Calculated properties

Within HSE06 + SOC, holes in C8H7CuO2S (Pc) is found to have a Seebeck coefficient at 600 K and a carrier concentration of 1e+18 cm⁻³ of 547 μV/K, a Seebeck coefficient at 600 K and a carrier concentration of 1e+19 cm⁻³ of 348 μV/K and a Seebeck coefficient at 600 K and a carrier concentration of 1e+20 cm⁻³ of 151 μV/K. Within r²SCAN + SOC, holes in AuS2Sb2 (P21/m) (remark: The undoped crystal's own electrons and holes change the coefficient by 10 μV/K or more up to 10²¹ per cm³ at 300 K, up to 10²¹ at 600 K and up to 10²¹ at 900 K, and the second set's often at heavier doping and lower temperature too. Those values hang on the overlap, and on giving electrons and holes the same relaxation time. r2SCAN can close a real gap. HSE06 gives these bands no gap) is found to have a Seebeck coefficient at 600 K and a carrier concentration of 1e+18 cm⁻³ of 4 μV/K, a Seebeck coefficient at 600 K and a carrier concentration of 1e+19 cm⁻³ of 4 μV/K and a Seebeck coefficient at 600 K and a carrier concentration of 1e+20 cm⁻³ of 4 μV/K.